formula; symmetry; system; functional; result
CdGa4P4Se; R3m, No. 160; -0.5% [0001] uniaxial strain; PBEsol; "energy relative to the unstrained cell 0.242 meV/atom; uniaxial stress, positive in tension -0.722 GPa"
CaGa3; Pm-3m, No. 221; -; PBEsol+D3(BJ); volume 18 Å³/atom